First-principles data

trigonal RbAgAl2Cl8 (P-3, No. 147) was studied in HSE06 hybrid DFT, where its calculated bandgap energy equals 5.34 eV. Within r2SCAN+rVV10, monoclinic Rb2GeTeSeS (C2/m, No. 12) is found to have a mean energy of the filled sulfur 3p states measured from the valence band edge of -2.74 eV. tetragonal Y2Pd3AgSn4 (P-4m2, No. 115) was studied in r2SCAN meta-GGA, where its interband contribution to ε2 at 0.5 eV equals 33, its interband contribution to ε2 at 0.75 eV equals 33, its interband contribution to ε2 at 1 eV equals 25, its interband contribution to ε2 at 1.25 eV equals 19, its interband contribution to ε2 at 1.5 eV equals 17 and its interband contribution to ε2 at 2 eV equals 12. Within r2SCAN meta-GGA, tetragonal MnFe4B2P (I4/mcm, No. 140) is found to have a d ln μ/d ln V of the magnetic moment μ of 1.33 and an incompressibility K of 195 GPa.